DFT results

When CHCC on Si-terminated tetragonal MoSi2(112) is calculated with rev-vdW-DF2, the d(C_ads–Si_surf), shortest is 1.84 Å, the d(C_ads–Mo_surf), shortest is 2.30 Å, the longest carbon-carbon bond length in the adsorbate is 1.38 Å and the adsorbate C–H bond length is 1.09 Å.
We ran rev-vdW-DF2 on CHC adsorbed on Co/Si-terminated CoSi(100) precovered with 13.7 Si per nm² (1.17 nm² cell) and found that its d(C_ads–Si_surf), shortest is 1.84 Å, its intra-adsorbate C–C bond length is 1.35 Å and its adsorbate C–H bond length is 1.10 Å.
We ran rev-vdW-DF2 on CHOH on the silicon-terminated (021) surface of C49-phase TiSi2 (lattice parameters a < c < b) and found that its d(C_ads–Si_surf), shortest is 1.85 Å, its d(C_ads–Ti_surf), shortest is 2.30 Å, its d(O_ads–Ti_surf), shortest is 2.19 Å, its adsorbate C–H bond length is 1.10 Å, its adsorbate C–O bond length is 1.46 Å and its adsorbate O–H bond length is 0.99 Å.
We ran rev-vdW-DF2 on SiH3CH2CHCH2 adsorbed on Ni/Si-terminated NiSi(010) (axes b < a < c) and found that its d(C_ads–Si_surf), shortest is 1.94 Å, its d(Si_ads–Ni_surf), shortest is 2.29 Å, its nearest-neighbor distance from adsorbate Si to surface Si is 2.84 Å, its d(H_ads–Ni_surf), shortest is 1.58 Å, its longest carbon-carbon bond length in the adsorbate is 1.55 Å and its adsorbate C–Si bond length is 1.90 Å.
We ran rev-vdW-DF2 on the surface ring cyclo[C(CH)CCHCHCH] on Si-terminated IrSi(011) (in the setting with b < a < c) and found that its d(C_ads–Si_surf), shortest is 1.85 Å, its d(C_ads–Ir_surf), shortest is 2.21 Å and its longest carbon-carbon bond length in the adsorbate is 1.48 Å.
When CH3NHCH(ads) on CoSi2(111) with Si termination is calculated with rev-vdW-DF2, the d(C_ads–Si_surf), shortest is 1.89 Å, the d(C_ads–Co_surf), shortest is 2.00 Å, the d(N_ads–Si_surf), shortest is 2.02 Å, the adsorbate C–H bond length is 1.10 Å, the longest intra-adsorbate C-N bond length is 1.50 Å and the adsorbate N–H bond length is 1.03 Å.
When CHCC adsorbed on Si/Ti-terminated Ti5Si3(0001) is calculated with rev-vdW-DF2 (remark: the program warned about an electronic state), the d(C_ads–Si_surf), shortest is 1.83 Å, the d(C_ads–Ti_surf), shortest is 2.09 Å, the longest carbon-carbon bond length in the adsorbate is 1.45 Å and the adsorbate C–H bond length is 1.10 Å.
We ran rev-vdW-DF2 on CH3C(ads) on NiSi2(111) with Si termination and found that its d(C_ads–Si_surf), shortest is 1.91 Å, its d(C_ads–Ni_surf), shortest is 2.10 Å, its intra-adsorbate C–C bond length is 1.52 Å and its adsorbate C–H bond length is 1.10 Å.
When CH3CHCH2(ads) on NbSi2(10-12) with Si termination is calculated with rev-vdW-DF2, the d(C_ads–Si_surf), shortest is 1.95 Å, the d(H_ads–Nb_surf), shortest is 2.24 Å, the longest intra-adsorbate C-H bond length is 1.14 Å and the longest carbon-carbon bond length in the adsorbate is 1.55 Å.
We ran rev-vdW-DF2 on CH2CC(ads) on Mo5Si3(110) with Si termination and found that its d(C_ads–Si_surf), shortest is 1.79 Å, its d(C_ads–Mo_surf), shortest is 2.16 Å, its longest carbon-carbon bond length in the adsorbate is 1.40 Å and its adsorbate C–H bond length is 1.09 Å.
We ran rev-vdW-DF2 on CHNH2(ads) on Mo3Si(110) with Si termination and found that its d(C_ads–Si_surf), shortest is 1.89 Å, its d(C_ads–Mo_surf), shortest is 2.22 Å, its d(N_ads–Mo_surf), shortest is 2.26 Å, its adsorbate C–H bond length is 1.10 Å, its adsorbate C–N bond length is 1.49 Å and its adsorbate N–H bond length is 1.03 Å.
When cyclo[C(CH2)CHCHCHCH] adsorbed on Si-terminated HfSi(210) (axes b < c < a) is calculated with rev-vdW-DF2, the d(C_ads–Si_surf), shortest is 1.96 Å, the d(C_ads–Hf_surf), shortest is 2.49 Å and the longest carbon-carbon bond length in the adsorbate is 1.49 Å.
We ran rev-vdW-DF2 on CH3C on the Sc/Si-terminated ScSi(010) surface (c < a < b setting) and found that its d(C_ads–Si_surf), shortest is 2.01 Å, its d(C_ads–Sc_surf), shortest is 2.22 Å, its d(H_ads–Sc_surf), shortest is 2.21 Å, its intra-adsorbate C–C bond length is 1.51 Å and its longest intra-adsorbate C-H bond length is 1.15 Å.
When C2H2 adsorbed on bare Si(100), with buckled dimers (p(2×2)) (coverage 0.85 per nm², intact) is calculated with r²SCAN+rVV10, the length of the shortest adsorbate-to-surface C-Si bond is 1.89 Å, the largest change in C–C bond distance upon adsorption is 0.153 Å and the largest change in C–H bond distance upon adsorption is 0.027 Å.
When CH3C(CH2)CH3(ads) on TaSi2(10-12) with Si termination is calculated with rev-vdW-DF2, the d(C_ads–Si_surf), shortest is 1.93 Å and the longest carbon-carbon bond length in the adsorbate is 1.57 Å.
We ran rev-vdW-DF2 on CHCHCHCC adsorption on Ni-terminated δ-Ni2Si(100), axes ordered b < a < c and found that its d(C_ads–Si_surf), shortest is 1.81 Å, its d(C_ads–Ni_surf), shortest is 1.95 Å, its longest carbon-carbon bond length in the adsorbate is 1.43 Å and its longest intra-adsorbate C-H bond length is 1.10 Å.
When CHNH bound to the Si-terminated (210) face of TiSi (unit cell with b < c < a) is calculated with rev-vdW-DF2, the d(C_ads–Si_surf), shortest is 1.84 Å, the d(C_ads–Ti_surf), shortest is 2.22 Å, the d(N_ads–Ti_surf), shortest is 2.09 Å, the adsorbate C–H bond length is 1.10 Å, the adsorbate C–N bond length is 1.38 Å and the adsorbate N–H bond length is 1.03 Å.